Calculations on cubic Li1 Sr3 [Pm3̄m, no. 221] with WC (remark: doubtful: it includes the strain energy of another functional's geometry) yield a ΔE_mix vs. Fm3̄m Sr and Fm3̄m Li of 65.63 meV per atom.